{"compound": "α-cristobalite SiO2(101) with 4.9 single silanols per nm²", "system": "band of the torsion of OH bonded to B (one mode per cell) at the reacting site before the step B-O-H* + HfCl4 → B-O-HfCl3* + HCl (earlier: BCl3 binds at O-H and loses Cl as HCl, then H2O replaces the grafted group's Cl with OH, releasing HCl (twice)), 1.6 nm² cell", "method": "DFT-PBEsol", "remark": "not checked against measurements", "infrared intensity (per cell, field normal to the surface) [km/mol]": 37}